Q: What does DFT-r2SCAN give for Ti6Rh7Ga16 in Fm-3m?
A: The principal component of the electric field gradient at the titanium site is 4.10 ×10²¹ V/m², the quadrupole asymmetry parameter for titanium is 0.00, the Ti NQCC (absolute value) is 24.5 MHz and the position of the highest-frequency peak in the titanium NQR spectrum is 5.25 MHz.

Task: estimate the DFT-r2SCAN result for La3Pt3Ga8 in #12.
Answer: bare conduction-electron plasma energy Ep 3.02 eV, lowest principal unscreened plasma frequency 2.33 eV, energy of the lowest plasmon mode 13.71 eV, localized surface plasmon resonance quality factor −ε1/ε2 at 633 nm 0.09, solar absorptance of an opaque sample 39 % and visible light transmittance of a 10 nm film 20 %

Q: What does DFT-r2SCAN give for FePd4Cu3 in P4/mmm?
A: The local magnetic moment on Fe is 3.50 Bohr magnetons and the local magnetic moment on Pd is 0.17 Bohr magnetons.

Task: estimate the DFT-r2SCAN result for Ta4Mo3Rh in #47.
Answer: average volume of tantalum atoms by Bader partitioning 15.0 Å^3, average volume of molybdenum atoms by Bader partitioning 17.5 Å^3 and average volume of rhodium atoms by Bader partitioning 19.0 Å^3

Q: What does r2SCAN+U give for Ac4NiAl3O12 in #139?
A: The mean atomic volume is 11.6 Å^3/atom.

Q: What does r2SCAN+SOC give for Cs3(B12H12)Cl in #166?
A: The r²SCAN bandgap including SOC is 5.60 eV.

Q: What does DFT-r2SCAN give for PdAuSb4 in #14?
A: The hyperbolic spectral bandwidth Δ(ħω) is 0.00 eV and the average imaginary part of the interband relative permittivity (800–2500 nm) is 33.

Task: estimate the DFT-r2SCAN result for ScZr2B6 in P6/mmm.
Answer: bare conduction-electron plasma energy Ep 5.16 eV, lowest principal unscreened plasma frequency 4.88 eV, energy of the lowest plasmon mode 20.49 eV, solar absorptance of an opaque sample 50 %, visible light transmittance of a 10 nm film 25 % and hyperbolic spectral bandwidth Δ(ħω) 0.00 eV

Q: What does r2SCAN+rVV10 give for Rb2Sc2PaSe6 in #12?
A: The Rb 4p electron count per atom (filled states) is 6.0, the occupied Rb 4p band centre relative to the VBM is -12.14 eV, the Sc 3d electron count per atom (filled states) is 1.6, the Pa 6d electron count per atom (filled states) is 2.4, the Pa 5f electron count per atom (filled states) is 1.8 and the occupied Pa 5f band centre relative to the VBM is -1.09 eV.

Q: What does DFT-r2SCAN give for TmAlSi in Cmcm?
A: The average imaginary part of the interband relative permittivity (800–2500 nm) is 24.

Q: What does DFT-r2SCAN give for Ce2Ru3Ge5 in #72?
A: The theoretical energy band gap is 0.00 eV.

Task: estimate the r2SCAN+rVV10 result for KTlZnI4 in #11.
Answer: minimum Zn–I interatomic distance 2.60 Å, minimum K–I interatomic distance 3.46 Å and minimum Tl–I interatomic distance 3.52 Å